DFT results

TM run on Sn3Ge3SeS3Te2 (space group P1), P1 site ordering, fraction of unlike pairs = 50% (remark: doubtful: it includes the strain energy of another functional's geometry) finished: formation energy = -0.28 eV/atom
PET-MAD-S 1.6 (machine-learned potential) run on AlHgCsF6 (space group P312) finished: formation energy = -2.96 eV/atom
WC run on VHfRu2N4 (space group R3m) (remark: doubtful: it includes the strain energy of another functional's geometry) finished: formation energy = -0.73 eV/atom
SCAN+rVV10 run on MgBaSbH (space group P4/nmm) finished: formation energy = -0.84 eV/atom
PBEsol run on NbW2Re4 (space group I4mm) finished: formation energy = 0.09 eV/atom
r2SCAN run on AgNi2Co3Sb6 (space group R-3) finished: formation energy = -0.04 eV/atom
r2SCAN run on Co3Pt2Si5 (space group C2/m) finished: formation energy = -0.25 eV/atom
r2SCAN run on RhTa3 (space group Cmcm) finished: formation energy = -0.23 eV/atom